DFT results

Crystal; Space group; System; Functional; Remark; Result
zinc-blende GaP; F-43m, cubic; vanadium substituting for gallium, net spin 2 μB at charge 0 and 3 μB at charge -1; DFT-HSE06; such values missed their lab check; "emission FWHM at 0 K for electron capture in charge state 0 0.15 eV; PL FWHM (0 K, hole capture, initial charge -1) 0.16 eV"
diamond cubic Si; Fd-3m, cubic; defect pair of interstitial silicon and a bismuth substitutional, net spin 1 μB at charge 0 and 0 μB at charge -1; HISS; "it has rearranged away from the named sites; such values missed their lab check"; "emission FWHM at 0 K for electron capture in charge state 0 0.06 eV; PL FWHM (0 K, hole capture, initial charge -1) 0.07 eV"
rutile TiO2; -; tungsten substituting for titanium, net spin 0 μB at charge +2 and 1 μB at charge +1; HISS; "depends on the cell's size; the host also self-traps holes; such values missed their lab check"; PL FWHM (0 K, hole capture, initial charge +1) 0.56 eV
4H-SiC; P63mc, hexagonal; defect pair of hydrogen in an interstitial position and a missing carbon atom, on the quasi-cubic site of C, net spin 0 μB at charge +1 and 1 μB at charge 0; DFT-HSE06; such values missed their lab check; "emission FWHM at 0 K for electron capture in charge state +1 0.38 eV; PL FWHM (0 K, hole capture, initial charge 0) 0.39 eV"
cubic GaAs; -; defect pair of a missing gallium atom and silicon substituting for arsenic, net spin 0 μB at charge -2 and 1 μB at charge -3; DFT-HSE06; "the pair isn't bound at some charges; such values missed their lab check"; PL FWHM (0 K, hole capture, initial charge -3) 0.11 eV
wurtzite GaN; P63mc, hexagonal; defect pair of zinc substituting for gallium and iron substituting for gallium, net spin 4 μB at charge 0 and 5 μB at charge -1, in a metastable form at charge 0; HISS; such values missed their lab check; emission FWHM at 0 K for electron capture in charge state 0 0.43 eV
baddeleyite (ZrO2); -; palladium substituting for zirconium, net spin 0 μB at charge 0 and 1 μB at charge -1; DD-r2SCAN; "the host also self-traps holes; such values missed their lab check"; PL FWHM (0 K, hole capture, initial charge -1) 0.58 eV
c-In2O3; -; defect pair of interstitial oxygen and hydrogen in an interstitial position, net spin 1 μB at charge 0 and 0 μB at charge -1; DFT-HSE06; "one charge is never the lowest (negative U); the host also self-traps holes; such values missed their lab check"; PL FWHM (0 K, hole capture, initial charge -1) 0.39 eV
α-Al2O3; R-3c; interstitial Fe, net spin 2 μB at charge +2 and 3 μB at charge +1, in a metastable form at charge +2; DFT-r2SCAN; "a lower electronic state was found; such values missed their lab check"; "emission FWHM at 0 K for electron capture in charge state +2 0.82 eV; PL FWHM (0 K, hole capture, initial charge +1) 0.78 eV"
cubic Y2O3; Ia-3; vanadium (V, which isn't a vacancy) on Y's site, on the Y site with 6 O neighbours at a mean 2.28 Å, net spin 2 μB at charge 0 and 3 μB at charge -1; DFT-r2SCAN; "the host also self-traps holes; such values missed their lab check"; PL FWHM (0 K, hole capture, initial charge -1) 0.58 eV
cubic BN; F-43m, cubic; boron on the nitrogen site, net spin 0 μB at charge +4 and 1 μB at charge +3; DFT-r2SCAN; "one charge is never the lowest (negative U); an unsure charge correction; such values missed their lab check"; emission FWHM at 0 K for electron capture in charge state +4 0.64 eV
rhombohedral LaAlO3; -; bismuth substituting for aluminum, net spin 0 μB at charge +2 and 1 μB at charge +1; HISS; "one charge is never the lowest (negative U); such values missed their lab check"; PL FWHM (0 K, hole capture, initial charge +1) 0.70 eV
cubic C; Fd-3m, cubic; gold substitutional, net spin 2 μB at charge +1 and 3 μB at charge 0; DD-r2SCAN; "the spin is unsure; such values missed their lab check"; "emission FWHM at 0 K for electron capture in charge state +1 0.17 eV; PL FWHM (0 K, hole capture, initial charge 0) 0.19 eV"
rutile GeO2; P42/mnm, tetragonal; iridium substituting for germanium, net spin 2 μB at charge +1 and 1 μB at charge 0; DD-r2SCAN; such values missed their lab check; "emission FWHM at 0 K for electron capture in charge state +1 0.58 eV; PL FWHM (0 K, hole capture, initial charge 0) 0.57 eV"
monoclinic HfO2; -; oxygen divacancy, on the O site with 3 Hf neighbours at a mean 2.08 Å and the O site with 3 Hf neighbours at a mean 2.08 Å, net spin 1 μB at charge +3 and 0 μB at charge +2; HISS; "the pair isn't bound at some charges; the host also self-traps holes; such values missed their lab check"; PL FWHM (0 K, hole capture, initial charge +2) 0.43 eV
tetragonal ZrSiO4; I41/amd, tetragonal; missing silicon atom, net spin 0 μB at charge -2 and 1 μB at charge -3, in a metastable form at charge -3; DFT-HSE06; "one charge is never the lowest (negative U); such values missed their lab check"; PL FWHM (0 K, hole capture, initial charge -3) 0.54 eV